Calculated properties

Crystal; Space group; Case; Theory; Remark; Result
1T-HfSe2; P-3m1; -4.5% biaxial strain in the (0001) plane; MACE-MPA-0+D3(BJ) (machine-learned potential); -; lowest optical phonon at the zone centre (negative if imaginary) 138.3 cm⁻¹
BaAgVF6; P-31c; -; PBE+U; -; formation energy -3.13 eV per atom
NaPd4Sb2; R-3m; -; SevenNet-0 (machine-learned potential); -; volume 20.3 Å³ per atom
GeSi2N4; Pm; +3% uniaxial strain along [100], other dimensions held; PBEsol; -; "hole mass (harmonic mean over directions) 1.242 m_e; uniaxial stress, positive in tension 10.52 GPa"
Li2GaInO4; C2/m; -; r2SCAN; -; volume 9.9 Å³ per atom
Sc3PbC; Pm-3m; -; PBEsol; -; formation energy -0.77 eV per atom
Ba2BiTaO6; Pmm2; +1.5% biaxial strain in the (100) plane; PET-OMAD-S (machine-learned potential); -; volume 17.8 Å³ per atom
W2Mo2Se7Te; Pm; +1.5% biaxial strain in the (100) plane, other dimensions held; HSE06@PBE; -; calculated smallest direct gap 1.708 eV
LaTaO4; P-4m2; at 2.5 GPa; PBEsol; -; "lattice constant a 3.591 Å; lattice constant c 5.643 Å; density 8.759 g/cm³; mean distance to the nearest neighbour 2.157 Å; mean distance from the La site to its 8 nearest neighbours 2.438 Å"
HgBa2CoO4; P4/mmm; -; MACE-MPA-0 (machine-learned potential); -; volume 18.8 Å³ per atom
MgGeN2; P3m1; +1% biaxial strain in the (0001) plane; r2SCAN; -; volume 12.1 Å³ per atom
HfV3O8; P-4m2; -; PBEsol; doubtful; mean distance from the V site to its 4 nearest neighbours 1.891 Å